HISS gives germanium on the gallium site near the interface of a-Al2O3 on a-InGa3Zn2O8 (z = 0.6 Å into a-InGa3Zn2O8 (z = 0 at interface 1), bonding neighbors: 4 O) (remark: one site in one model; one charge is only metastable; the glass itself may hold the carrier; the same calculation in HSE06 missed its lab check) a thermodynamic transition level ε(+1/-1) relative to the valence band maximum of amorphous InGa3Zn2O8 of 4.16 eV.

HISS gives In on Hf's site near the interface of amorphous HfO2 on amorphous InGa3Zn2O8 (0.6 Å into the amorphous HfO2 from interface 2, at a site bonded to 6 O) (remark: one site in one model; a metastable level in HSE06; includes a wider rearrangement of the stack; involves a charge at which the stack's own anions bond to each other; not converged with the cell's size; the same calculation in HSE06 missed its lab check) a thermodynamic transition level ε(+1/0) relative to the valence band maximum of amorphous InGa3Zn2O8 of 2.95 eV.